Computed values

CsGeBr2Cl (Cmcm), gap: G0W0, wavelength: 589, thickness: 500 / r2SCAN+rVV10 with independent particles and G0W0's gap, at 589 nm / index of refraction at λ = 589 nm (if hν is below the direct bandgap): 2.09 / refractive-index anisotropy Δn at 589 nm (when below the direct energy gap): 0.084
orthorhombic ZnAl2Se4 (Pmm2), gap: HSE06, wavelength: 589, thickness: 500 / r2SCAN with independent particles and HSE06's gap, at 589 nm / index of refraction at λ = 589 nm (if hν is below the direct bandgap): 2.53 / refractive-index anisotropy Δn at 589 nm (when below the direct energy gap): 0.028
monoclinic RbKWO4 (C2/m), gap: HSE06, wavelength: 589, thickness: 500 / r2SCAN with independent particles and HSE06's gap, at 589 nm / index of refraction at λ = 589 nm (if hν is below the direct bandgap): 1.73 / refractive-index anisotropy Δn at 589 nm (when below the direct energy gap): 0.015